Calculated properties

According to GFN1-xTB (tight binding), PbGe2Si5 (I-42m) has a volume of 24.7 Å³/atom.